DD-r²SCANH with spin-orbit coupling predicts that cubic ordered In1.5Al0.5O3 (Ia-3, no. 206) has an Eg^dir − Eg (DD-r2SCANH) of 0.15 eV.
DD-r²SCANH with spin-orbit coupling gives tetragonal cadmium beryllium telluride CdBe4Te5 (I-4m2, no. 119) an Eg^dir − Eg (DD-r2SCANH) of 0.00 eV.
DD-r²SCANH with spin-orbit coupling gives orthorhombic La4O4Se2S (Amm2, no. 38) an Eg^dir − Eg (DD-r2SCANH) of 0.00 eV.
DD-r²SCANH gives AlSiCN (P3m1) an Eg^dir − Eg (DD-r2SCANH) of 1.01 eV.